r2SCAN+rVV10 gives CdTe(110) deposited on CdAs2O6(10-10), lattice match 3 an ideal work of separation of 0.435 J/m², a closest atomic contact across the interface of 1.93 Å and a potential step due to the interface dipole of -1.52 eV.

r2SCAN+rVV10 gives Sn(110) deposited on Zr2Ni(101) an ideal work of separation of 3.10 J/m², a closest atomic contact across the interface of 2.55 Å and a work function difference (Sn minus Zr2Ni) of 0.962 eV.